First-principles data

Compound  Symmetry  Case  Functional  Remark  Result
4H-germanium  -  +3% uniaxial strain along [0001]  LAK  -  energy relative to the unstrained cell 9.471 meV/atom; uniaxial stress, positive in tension 4.071 GPa
Fr2ZnCdAs2  P-6m2  +1.5% biaxial strain in the (0001) plane  hybrid DFT (HSE06)  -  energy relative to the unstrained cell 4.535 meV/atom; mean in-plane stress, positive in tension 1.333 GPa
TiTa3B4  Pmm2, No. 25  -2.4% uniaxial strain along [001]  PET-OMat-S (machine-learned potential)  -  energy relative to the unstrained cell 10.49 meV/atom; uniaxial stress, positive in tension -12.93 GPa
CoCu11  C2/m, No. 12  +3% biaxial strain in the (010) plane  DFT (r2SCAN)  doubtful  energy relative to the unstrained cell 17.78 meV/atom
CdSnO2  Pmn2_1, No. 31  +1.5% uniaxial strain along [010]  r²SCAN+rVV10  -  energy relative to the unstrained cell 0.231 meV/atom; uniaxial stress, positive in tension 0.561 GPa
ε-indium monoselenide  -  +2.4% uniaxial strain along [11-20]  r²SCAN+D3(BJ)  -  energy relative to the unstrained cell 2.978 meV/atom; uniaxial stress, positive in tension 1.343 GPa
VPd5  Cmmm  -1.6% biaxial strain in the (100) plane  MEAM (force field)  -  energy relative to the unstrained cell 4.525 meV/atom; mean in-plane stress, positive in tension -3.196 GPa
epsilon carbide (Fe3C)  -  -2.25% biaxial strain in the (0001) plane, other dimensions held  DFT-PBEsol  -  energy relative to the unstrained cell 15.79 meV/atom; mean in-plane stress, positive in tension -12.87 GPa
SrMgSi  Pnma, No. 62  +2% uniaxial strain along [100]  PET-MAD-S 1.6 (machine-learned potential)  -  energy relative to the unstrained cell 2.862 meV/atom; uniaxial stress, positive in tension 1.783 GPa
BaSrBi4O12  C2/m, No. 12  -0.8% biaxial strain in the (001) plane  DFT (r2SCAN)  -  energy relative to the unstrained cell 0.806 meV/atom; mean in-plane stress, positive in tension -0.777 GPa
HfSe3 (hafnium triselenide)  P2_1/m, No. 11  -1.5% uniaxial strain along [010]  r²SCAN+D3(BJ)  -  energy relative to the unstrained cell 2.353 meV/atom; uniaxial stress, positive in tension -2.098 GPa
Mg3P2O8  Cmce  -2% biaxial strain in the (001) plane  DFT (r2SCAN)  -  energy relative to the unstrained cell 7.487 meV/atom; mean in-plane stress, positive in tension -5.985 GPa
silicon-III  -  +3.6% uniaxial strain along [001]  DFT (r2SCAN)  -  energy relative to the unstrained cell 13.12 meV/atom; uniaxial stress, positive in tension 6.375 GPa
SiO2 (silicon dioxide)  Fd-3m, No. 227  +4.5% uniaxial strain along [111], other dimensions held  Tersoff (force field)  -  energy relative to the unstrained cell 19.95 meV/atom; uniaxial stress, positive in tension 7.702 GPa
Mn3AlB4  Pmmm, No. 47  +2% biaxial strain in the (001) plane  r²SCAN+rVV10  doubtful  energy relative to the unstrained cell 6.804 meV/atom; mean in-plane stress, positive in tension 6.108 GPa
InGa6P7  I-4m2, No. 119  -1% biaxial strain in the (110) plane  PET-OMat-S (machine-learned potential)  -  energy relative to the unstrained cell 1.714 meV/atom; mean in-plane stress, positive in tension -1.266 GPa
ZrCo6P4  P-6m2, No. 187  -1.2% biaxial strain in the (10-10) plane  PET-OMat-S (machine-learned potential)  -  energy relative to the unstrained cell 4.069 meV/atom; mean in-plane stress, positive in tension -4.845 GPa
LaY3Ge2Mo2O16  C2  +3% biaxial strain in the (010) plane, other dimensions held  DFT-PBEsol  -  energy relative to the unstrained cell 23.04 meV/atom; mean in-plane stress, positive in tension 9.386 GPa
chalcopyrite MgSiAs2  I-42d  -3% biaxial strain in the (100) plane  SevenNet-0 (machine-learned potential)  -  energy relative to the unstrained cell 8.659 meV/atom; mean in-plane stress, positive in tension -1.894 GPa
Rh (rhodium metal)  -  +1% uniaxial strain along [110]  CHGNet 0.3.0 (machine-learned potential)  -  energy relative to the unstrained cell 0.679 meV/atom; uniaxial stress, positive in tension 1.520 GPa
CoRu2Sb  Fm-3m, No. 225  +1% biaxial strain in the (111) plane  SevenNet-l3i5 (machine-learned potential)  -  energy relative to the unstrained cell 2.247 meV/atom; mean in-plane stress, positive in tension 2.368 GPa
MgBe3Se4  P-43m, No. 215  +3% biaxial strain in the (001) plane  PET-OMat-S (machine-learned potential)  -  energy relative to the unstrained cell 10.52 meV/atom; mean in-plane stress, positive in tension 2.768 GPa
La3Cu3Bi4  I-43d  +2% uniaxial strain along [110], other dimensions held  DFT-PBEsol  -  energy relative to the unstrained cell 3.875 meV/atom; uniaxial stress, positive in tension 2.499 GPa
In5Ga3Se7S  P3m1, No. 156  +0.8% biaxial strain in the (0001) plane  MACE-MPA-0+D3(BJ) (machine-learned potential)  -  energy relative to the unstrained cell 1.050 meV/atom; mean in-plane stress, positive in tension 0.744 GPa
NiAg8  I4/mmm, No. 139  +4.5% shear strain between [001] and [100]  PET-OMat-S (machine-learned potential)  -  energy relative to the unstrained cell 4.225 meV/atom; shear stress 1.797 GPa
VMo2Si3C6  P3m1, No. 156  +3% uniaxial strain along [1-100], other dimensions held  SevenNet-0 (machine-learned potential)  -  energy relative to the unstrained cell 8.507 meV/atom; uniaxial stress, positive in tension 8.024 GPa
Ta2Co2Al  P4/mbm, No. 127  +1.5% biaxial strain in the (001) plane  MS-B86bl  doubtful  energy relative to the unstrained cell 4.357 meV/atom
Pt8Al  I4/mmm, No. 139  -1% uniaxial strain along [001]  SevenNet-0 (machine-learned potential)  -  energy relative to the unstrained cell 0.237 meV/atom; uniaxial stress, positive in tension -0.505 GPa
InGeP  P3m1, No. 156  +1.5% biaxial strain in the (0001) plane  DFT-PBEsol  -  energy relative to the unstrained cell 4.417 meV/atom; mean in-plane stress, positive in tension 1.983 GPa
BiOF (bismuth oxide fluoride)  R-3m, No. 166  +4.5% shear strain between [1-100] and [0001]  r²SCAN+D4  -  energy relative to the unstrained cell 3.310 meV/atom; shear stress 1.550 GPa
SnSi4Ge4C  Cm, No. 8  +2.25% biaxial strain in the (100) plane, other dimensions held  DFT (r2SCAN)  -  energy relative to the unstrained cell 12.59 meV/atom; mean in-plane stress, positive in tension 4.287 GPa
C16H10ZnN4O2  P-1, No. 2  +2.4% uniaxial strain along [100], other dimensions held  rVV10  -  energy relative to the unstrained cell 0.276 meV/atom; uniaxial stress, positive in tension 0.370 GPa